DFT results

Hg2SbP (R3m) by hybrid DFT (HSE06) => calculated band gap with SOC 0.00 eV
Nb1 Te8 Ti4 (C2/m) by r2SCAN+rVV10 => calculated band gap with SOC 0.00 eV
In6 Ir1 Sr2 (P-3m1) by DFT (r2SCAN) => calculated band gap with SOC 0.00 eV
Bi1 C1 Mg2 Sc1 (P4/mmm) by hybrid DFT (HSE06) => calculated band gap with SOC 0.00 eV